Simulation summary

Q: What does r2SCAN+U give for Ba2CoTiO6 (space group P-3m1)?
A: The formation energy from the elements is -2.61 eV/atom.

Q: What does r²SCAN give for Li3LaCrN3 (space group R-3)?
A: The formation energy from the elements is -0.89 eV/atom.

Q: What does HSE give for zinc-blende copper(I) chloride (space group F-43m)?
A: The formation energy from the elements is -0.65 eV/atom.
In the lab, CuCl (F-43m) shows a formation enthalpy of -134.7 kJ/mol (zincblende, 298 K).

Q: What does GGA-PBE give for UPd3Be2 (space group P6/mmm)?
A: The formation energy from the elements is -0.41 eV/atom.

Q: What does r2SCAN+rVV10 give for KOsO2F2 (space group P4/mbm)?
A: The cell volume per atom is 14.5 Å3/atom.

Task: estimate the r2SCAN+rVV10 result for AuNbI6 (space group P-31c).
Answer: lowest optical phonon frequency at Γ -17 cm-1 and highest Γ-point phonon frequency without LO–TO splitting 200 cm-1

Task: estimate the r²SCAN result for Lu2TiO5 (space group C2/c).
Answer: cell volume per atom 12.5 Å3/atom

Q: What does r2SCAN+rVV10 give for Rb2Pt3Te4 (space group Fddd)?
A: The ρ is 7.53 g/cm^3, the formation energy with respect to competing phases is 29 meV per atom and the energy of cohesion is 4.01 eV/atom.

Task: estimate the GGA-PBE result for Mg2Cu3Si (space group P63/mmc).
Answer: G 63.2 GPa and Young's modulus (Y) 157 GPa

Task: estimate the r²SCAN result for Ti4NbAlTe2 (space group C2/m).
Answer: bulk modulus B 133 GPa

Task: estimate the r²SCAN result for Ba2CuReO6 (space group I4mm).
Answer: magnetization M 0.00 μB per atom

Task: estimate the r2SCAN+U result for KPdCrF6 (space group C2).
Answer: magnetization M 0.11 μB per atom

Q: What does GGA-PBE give for OsAl2 (space group P6222) (no spin)?
A: The formation energy from the elements is -0.53 eV/atom.

Task: estimate the r2SCAN+U result for NaAgCrF6 (space group C2/c).
Answer: cell volume per atom 13.1 Å3/atom

Task: estimate the r2SCAN+U result for TiTa2O6 (space group C2/m).
Answer: cell volume per atom 11.5 Å3/atom

Task: estimate the a fit to the RPA's screening (on r2SCAN's bands) result for LiMgAlH6 (space group P321).
Answer: range-separation parameter 1.19 Å⁻¹

Task: estimate the r2SCAN+rVV10 result for B1 lead telluride.
Answer: ρ 8.13 g/cm^3, formation energy with respect to competing phases -282 meV per atom and energy of cohesion 3.29 eV/atom
As measured, it has a density of 8.219 g/cm³ (NaCl-type) and a cohesive energy of 465 kJ/mol (heats of formation).

Q: What does r²SCAN give for KSb(BO3)2 (space group R-3c)?
A: The G is 38 GPa and the Young's modulus (Y) is 95 GPa.

Q: What does GGA-PBE give for KH4F5 (space group I-42m)?
A: The cell volume per atom is 14.4 Å3/atom.

Task: estimate the r²SCAN result for TiNi2Be3 (space group Pmn21).
Answer: formation energy from the elements -0.46 eV/atom

Q: What does r2SCAN+rVV10 give for CdAu2SiTe4 (space group I222)?
A: The formation energy from the elements is -0.14 eV/atom.

Q: What does r2SCAN+rVV10 give for KHgSb (space group P63/mmc)?
A: The magnetization M is 0.00 μB per atom.

Q: What does r2SCAN+rVV10 give for Tl2PdSe2 (space group Cmc21)?
A: The formation energy from the elements is -0.40 eV/atom.

Q: What does r2SCAN+U give for Mo7O(P2O7)6 (space group Amm2)?
A: The cell volume per atom is 13.8 Å3/atom.

Q: What does r²SCAN give for Th3Ir2CuGa3 (space group P-62m)?
A: The cell volume per atom is 20.5 Å3/atom.

Q: What does r2SCAN+U+rVV10 give for vanadium oxydibromide (space group C2/c)?
A: The calculated bandgap is 1.44 eV.

Q: What does HSE give for AuPSe (space group R-3)?
A: The calculated bandgap is 1.76 eV.

Task: estimate the r2SCAN+rVV10 result for Ca5Sn3H (space group I4/mcm).
Answer: maximum on-site magnetic moment 0.07 μ_B, μ_0M_s 0.03 T, absolute spin polarisation at the Fermi level 16 % and energy gain of the FM state over the most stable alternative spin configuration 1 meV per magnetic atom

Q: What does r²SCAN give for Mn2FeBe3 (space group C2/m)?
A: The magnetization M is 1.24 μB per atom.

Task: estimate the r²SCAN result for pyrochlore cadmium pyroantimonate.
Answer: magnetization M 0.00 μB per atom

Task: estimate the HSEsol result for CaMg7Te16O40 (space group P222).
Answer: formation energy from the elements -1.56 eV/atom

Task: estimate the HSE result for calcium pentafluoroaluminate (space group C2221).
Answer: calculated smallest direct gap 9.63 eV